First-principles data

## PdTe in contact with 3C-SiC(001)
r2SCAN results
interface energy: 1.25 J/m²

## AuCu in contact with SiGe(001)
r2SCAN results
interface energy: 0.68 J/m²

## Ni2Si in contact with CdZnTe2(110)
r2SCAN results
interface energy: 1.41 J/m²

## TaGe2 on AlN(000-1)
r2SCAN results
interface energy: 2.48 J/m²

## Sc5Si3 in contact with Si(001), with Ir segregated at the interface
r2SCAN results
interface energy: 0.41 J/m²

## W2B in contact with 4H-SiC(0001)
r2SCAN results
interface energy: 2.83 J/m²

## TaPt2 in contact with Si(001)
r2SCAN results
interface energy: 0.26 J/m²

## CoSn2 in contact with Ga2AsSb(001)
r2SCAN results
interface energy: 0.58 J/m²

## SrSi in contact with ZnO(0001)
r2SCAN results
interface energy: -3.17 J/m²

## ZrNi2Ga in contact with β-Ga2O3(-201)
r2SCAN results
interface energy: -1.22 J/m²

## CoSi2 in contact with 6H-SiC(000-1)
r2SCAN results
interface energy: 1.64 J/m²

## AuCu in contact with AlN(000-1)
r2SCAN results
interface energy: 1.81 J/m²

## Ca in contact with AlSb(110)
r2SCAN results
interface energy: -1.90 J/m²

## CaSi2 on AlN(000-1)
r2SCAN results
interface energy: 1.38 J/m²

## ScIn3 on AlGaN2(000-1)
r2SCAN results
interface energy: 0.38 J/m²

## ZrNi in contact with diamond(110)
r2SCAN results
interface energy: 3.16 J/m²

## Ti3Rh5 on Si(110)
r2SCAN results
interface energy: -0.55 J/m²

## Ni3Sn4 on InGaAs2(110)
r2SCAN results
interface energy: 0.77 J/m²

## NbNi3 in contact with Cd2SeTe(001)
r2SCAN results
interface energy: 1.02 J/m²

## Yb3Si5 in contact with ZnO(000-1)
r2SCAN results
interface energy: -2.96 J/m²

## Sc5Si3 on Si(111), with segregated As
r2SCAN results
interface energy: 0.27 J/m²

## Zr2Ni in contact with CdZnTe2(001)
r2SCAN results
interface energy: -0.07 J/m²

## LaRh3 in contact with ZnO(000-1)
r2SCAN results
interface energy: -1.73 J/m²

## Ti3Pt5 in contact with CdTe(001)
r2SCAN results
interface energy: 1.02 J/m²

## Ni2B in contact with AlSb(001)
r2SCAN results
interface energy: 0.81 J/m²

## Ni3Si in contact with Si(111), with Sn segregated at the interface
r2SCAN results
interface energy: 0.61 J/m²

## ScNi2 in contact with α-Ga2O3(0001)
r2SCAN results
interface energy: -3.10 J/m²

## Nb5Te4 in contact with 3C-SiC(110)
r2SCAN results
interface energy: 1.97 J/m²

## MoSi2 on Si(001), with segregated Ag
r2SCAN results
interface energy: 1.78 J/m²

## NiSi2 in contact with Ga2AsP(110)
r2SCAN results
interface energy: 0.97 J/m²

## ZrRh3 on AlN(0001)
r2SCAN results
interface energy: 1.94 J/m²

## Ti2Ga in contact with Ge(110)
r2SCAN results
interface energy: 0.44 J/m²